Calculated properties

Q: What does rev-vdW-DF2//r²SCAN+rVV10 give for the reaction N-H* + HfCl4 → N-HfCl3* + HCl at a full inhibitor layer of butanoic acid (bound by nPrCOOH + NH2* → C4H7O2* + NH3; 4.3 per nm²) on amorphous Si3N4 with 4.3 NH2 and 4.3 NH per nm² (1.16 nm² cell) (remark: not checked against measurements; its edge-sharing tetrahedra may be unusually reactive; one patch of a glass that a learned potential made; the slab has a lower form)?
A: The reaction energy to the fully separated products, referenced to the separated reactants is 0.08 eV.

Task: estimate the r²SCAN+rVV10 result for the reaction Mo(cht)(CO)3 → C10H7MoO3* + H* (by C-H scission, on the surface's metal atoms; Mo(cht)(CO)3 = tricarbonyl(cycloheptatriene)molybdenum) at a full inhibitor layer of butanal (bound by butanal → C4H7O* + ½ H2; 5.6 per nm²) on pristine TiN(100) (1.78 nm² periodic slab model) (remark: not checked against measurements; a product has no bond to the surface, and might desorb).
Answer: reaction energy before product desorption, relative to the separated reactants 1.86 eV